First-principles data

According to a mean-field microkinetic model on optB88-vdW//rev-vdW-DF2 (worse than guessing on published processes), thermal ALD of Ru on Ru(0001) from Ru(chd)(CO)3, then NH3, then H2 (doses: 10 Pa for 2 s then 100 Pa for 10 s then 100 Pa for 10 s, with 5 s purges, chd: 1,3-cyclohexadiene) (remark: this model missed its lab check; the model has no sink for the precursor's carbon, so any that stays limits growth; unlimited, CVD-like growth from an endless supply of gas, with solid C favoured) has a net Ru growth per cycle (100 °C) of 2.4 atoms/nm², a net Ru growth per cycle (200 °C) of 1900 atoms/nm², a net Ru growth per cycle (300 °C) of 76000 atoms/nm² and a net Ru growth per cycle (400 °C) of 120000 atoms/nm².